HSE06 hybrid DFT predicts that a substitutional S impurity at the O site in m-HfO2 (charge +3, spin 1/2, on the O site with 3 Hf at a mean 2.08 Å, about C1 symmetry, nucleus: Hf with 7 O at 2.02 to 2.24 Å and 1 S at 3.23 Å, 3.23 Å from the atom with the most spin) (remark: this charge is never the stable one; the isotropic part lacks core polarization) has an isotropic hyperfine coupling constant of ¹⁷⁷Hf of 7.56 MHz and a dipolar ¹⁷⁷Hf hyperfine coupling constant T (A∥ = a_iso + 2T) of 1.03 MHz.
r2SCAN on HSE06 geometries predicts that a Hf vacancy in zircon-type HfSiO4 (charge +1, spin 1/2, about C1 symmetry, nucleus: Hf with 8 O at 2.11 to 2.29 Å, 4.22 Å from the atom with the most spin) (remark: the state is in doubt; the isotropic part lacks core polarization) has an isotropic hyperfine coupling constant of ¹⁷⁷Hf of -1.44 MHz and a dipolar ¹⁷⁷Hf hyperfine coupling constant T (A∥ = a_iso + 2T) of 0.17 MHz.